the gas-phase oxidative addition Pt(CH3)2(cod) + HBr → PtH(CH3)2(cod)Br (cod: 1,5-cyclooctadiene) was studied in ωB97X-D3(BJ), where its net charge on the Pt atom in reactant 1 by Hirshfeld partitioning equals 0.36 e, its reacting Br-H bond distance in reactant 2 equals 1.42 Å, its Mayer bond index for the Br-H bond that reacts in the second reactant equals 0.99 and its q_Hirshfeld(Br) in reactant 2 equals -0.10 e.